W5VN6 [P-6m2] was studied in DFT (PBEsol), where its formation energy equals -0.48 eV/atom. Within DFT (r2SCAN), vacancy-ordered double perovskite cesium hexachlorogermanate is found to have a formation energy of -1.65 eV/atom. In the lab, it shows a formation enthalpy of -1451 kJ/mol (single crystal, 298 K). orthorhombic TiW3 [Immm, No. 71] was studied in hybrid DFT (HSE06) (remark: doubtful: it includes the strain energy of another functional's geometry), where its formation energy equals -0.03 eV/atom. Within DFT (PBEsol), monoclinic In2Sc3Te6Tl [C2/m, No. 12] is found to have a formation energy of -0.86 eV/atom. Within PET-OMat-S (machine-learned potential), orthorhombic C2Hf3N2Ti [Cmmm, No. 65] is found to have a formation energy of -1.41 eV/atom. orthorhombic HfMo2N [Cmmm, No. 65] was studied in DFT (PBEsol), where its formation energy equals -0.52 eV/atom. trigonal As2B2GaN [P3m1, No. 156] was studied in DFT (PBEsol), where its formation energy equals -0.21 eV/atom. orthorhombic Al2As2InP [Immm, No. 71] was studied in DFT (LDA), where its formation energy equals -0.21 eV/atom. Within BLYP, orthorhombic CdSnZnZr [Pmmm, No. 47] (remark: doubtful: it includes the strain energy of another functional's geometry) is found to have a formation energy of -0.11 eV/atom. hexagonal Co2Mn3O8 [P63mc, No. 186] was studied in DFT (LDA) (remark: not the ground state; doubtful: it includes the strain energy of another functional's geometry), where its formation energy equals -1.69 eV/atom. Within DFT (r2SCAN), hexagonal Br3FrMn [P63/mmc, No. 194] (remark: not the ground state) is found to have a formation energy of -1.72 eV/atom. Within r²SCAN+SOC, CaPtGe [Imm2] is found to have a formation energy of -0.95 eV/atom. Ag2Cu2TiS4 [I-42m] was studied in BLYP, where its formation energy equals -0.63 eV/atom. Within DFT (LDA), trigonal AuNbTi [P-3m1, No. 164] is found to have a formation energy of -0.29 eV/atom. RhNi2Al3 [P4/mmm] was studied in PET-OMat-S (machine-learned potential), where its formation energy equals -0.78 eV/atom. Within rVV10, trigonal GeS3SnTe [P3m1, No. 156] is found to have a formation energy of -0.20 eV/atom. tetragonal CoHfMnTi [P4mm, No. 99] was studied in DFT (PBEsol), where its formation energy equals -0.35 eV/atom. Within LDA+SOC, Ba2CuZnAl2 [P-6m2] (remark: doubtful: it includes the strain energy of another functional's geometry) is found to have a formation energy of -0.08 eV/atom. Within MS2, tetragonal CuP2Ti [P4/nmm, No. 129] is found to have a formation energy of -0.59 eV/atom. Se2S [C2] was studied in rVV10 (remark: doubtful: it relaxed to a cell whose proportions differ from the given one's by over 8%), where its formation energy equals -0.02 eV/atom. Within PET-OMAD-S+D3(BJ) (machine-learned potential), monoclinic Al2InTe3 [C2/m, No. 12] is found to have a formation energy of -0.23 eV/atom. orthorhombic AgAuCaMgZn [C2221, No. 20] was studied in PBEsol+D3(BJ), where its formation energy equals -0.36 eV/atom. Within RPA@r²SCAN, cubic AgAlHfPd [F-43m, No. 216] is found to have a formation energy of -0.46 eV/atom. WMnAl [I4mm] was studied in hybrid DFT (HSE06), where its formation energy equals 0.43 eV/atom.